| crystal | system | theory | remark | electron affinity (from the bulk band edge, mean of both faces) [eV] |
|---|---|---|---|---|
| a free-standing (100) film of 6 cation layers cut from non-polar orthorhombic (Pbcn) ZrO2 | indexed on a 5.0 × 5.6 × 5.2 Å cell, with 1 HF taken up on each face per 29 Å² cell | r2SCAN+rVV10 | not checked against measurements; the Pbcn crystal isn't quite a minimum; sensitive to the arrangement of H; the k-mesh can miss a band edge | 3.38 |